{"formula": "monoclinic Sn3Ge3Si4", "sg": "Cm", "case": "P_Ge (next to 1 Ge, 1 Si and 2 Sn), 1 in 9", "xc": "DFT-HSE06", "remark": "doubtful: it includes the strain energy of another functional's geometry", "energy of substitution [eV]": 0.61}
{"formula": "orthorhombic Pd5Al3", "sg": "Pbam", "xc": "v2-sregTM", "near-Fermi-level density of states (DOS, window half-width ≈ 0.4 eV) [states/eV per atom]": 0.333}
{"formula": "monoclinic TeSe5", "sg": "C2", "case": "neutral Te_i, 36-atom cell, Te-rich", "xc": "DFT-PBEsol", "defect formation energy [eV]": 1.95}
{"formula": "V2WMoTe8", "sg": "P3m1", "xc": "DFT-HSE06", "theoretical widest gap in the density of states around E_F [eV]": 0.256, "theoretical HOMO-LUMO energy gap ΔE_HL [eV]": 0.256, "highest spin moment of any atom [Bohr magnetons]": 1.412}
{"formula": "NbPd7", "sg": "I4/mmm", "xc": "PET-MAD-S 1.6 (machine-learned potential)", "atomic volume [Å³ per atom]": 15.2}
{"formula": "tetragonal CrSnO4", "sg": "I-4m2", "case": "neutral Cr_i, 30-atom cell", "xc": "DFT-r2SCAN", "remark": "doubtful", "near-Fermi-level density of states (DOS, window half-width ≈ 0.4 eV) [states/eV per atom]": 0.123, "spin polarization near E_F [%]": 100, "net magnetic moment of the simulation cell (spin only) [Bohr magnetons]": 16, "highest spin moment of any atom [Bohr magnetons]": 2.414}
{"formula": "tetragonal FePt4Pd4", "sg": "I4/mmm", "case": "(110) slab, 11.6 Å film", "xc": "vdW-DF-cx", "net spin moment [μB/atom]": 0.57}
{"formula": "IrIn3", "sg": "P42/mnm", "xc": "DFT-r2SCAN", "near-Fermi-level density of states (DOS, window half-width ≈ 0.4 eV) [states/eV per atom]": 0.289}
{"formula": "orthorhombic Mg2GeSiN4", "sg": "Pmn21", "case": "(010) slab, 11.4 Å film", "xc": "DFT-PBEsol", "CBM depth below vacuum [eV]": 2.49}
{"formula": "tetragonal Ta3VW2", "sg": "P4/mmm", "xc": "PBEsol+DMFT", "largest persistent d-electron local moment in the paramagnet [Bohr magnetons]": 0.572, "largest unscreened (instantaneous) d-shell local moment [Bohr magnetons]": 1.942, "effective mass enhancement": 1.201}
{"formula": "2H-TaSe2", "case": "Sb_Se, 6.25% Sb", "xc": "r2SCAN+D3(BJ)", "remark": "doubtful: the cells may differ in a second way, such as a distortion that only some of them made, so their differences needn't come from the stated change", "near-Fermi-level density of states (DOS, window half-width ≈ 0.4 eV) [states/eV per atom]": 0.616}
{"formula": "trigonal SrIrRhO6", "sg": "P312", "xc": "DFT-r2SCAN", "atomic volume [Å³ per atom]": 13.9}
{"formula": "B2 NiAl", "xc": "DFT-PBEsol", "near-Fermi-level density of states (DOS, window half-width ≈ 0.4 eV) [states/eV per atom]": 0.447}
{"formula": "Pt3Sn4", "sg": "C2/m", "case": "(001) surface, 10.8 Å film", "xc": "DFT-r2SCAN", "surface energy per unit area [J/m^2]": 0.85}
{"formula": "tetragonal La2Sb", "sg": "P4/nmm", "case": "(101) slab, 8.2 Å film", "xc": "DFT-r2SCAN", "surface energy per unit area [J/m^2]": 0.96}
{"formula": "monoclinic IrAg2Zn6", "sg": "C2/m", "xc": "DFT-r2SCAN", "calculated density [g cm⁻³]": 10.16, "average distance from each atom to its closest neighbor [Å]": 2.628, "unit cell dimension a [Å]": 8.951, "length of lattice vector b [Å]": 3.948, "cell parameter along the c axis [Å]": 8.076, "β (conventional cell) [degrees]": 113.6}
{"formula": "orthorhombic YZn2Ge2", "sg": "Cmcm", "case": "(001) slab, 7.9 Å film", "xc": "HISS", "electron work function [eV]": 4.01}
{"formula": "cubic PtIn2", "sg": "Fm-3m", "case": "(311) slab, 9.6 Å film", "xc": "DFT-PBEsol", "theoretical band gap [eV]": 0.00}
{"formula": "cubic Mo3Zn2N", "sg": "P4132", "case": "(001) slab, 8.4 Å film", "xc": "SevenNet-0+D3(BJ) (machine-learned potential)", "surface energy per unit area [J/m^2]": 2.80}
{"formula": "SrAg3Ga", "sg": "I4mm", "case": "neutral Ga interstitial, 25-atom cell, from the pure elements", "xc": "DFT (LDA)", "remark": "doubtful: it includes the strain energy of another functional's geometry", "defect formation energy [eV]": -0.07}
{"formula": "orthorhombic Sc6IrAg5", "sg": "Cmmm", "case": "(010) slab, 14.3 Å film", "xc": "r2SCAN+D3(BJ)+SOC", "near-Fermi-level density of states (DOS, window half-width ≈ 0.2 eV) [states/eV per atom]": 0.760}
{"formula": "1T-TiS2", "case": "Na_Ti, 1 in 9", "xc": "rVV10", "energy of substitution [eV]": 4.60}
{"formula": "hexagonal Zr5TiN6", "sg": "P-6", "xc": "DFT-HSE06", "near-Fermi-level density of states (DOS, window half-width ≈ 0.4 eV) [states/eV per atom]": 0.397}
{"formula": "triclinic Mg5Zn4Al4", "sg": "P-1", "case": "neutral Zn_Mg (4-fold site), 26-atom cell, from the pure elements", "xc": "SOGGA", "remark": "doubtful: it includes the strain energy of another functional's geometry", "defect formation energy [eV]": 0.07}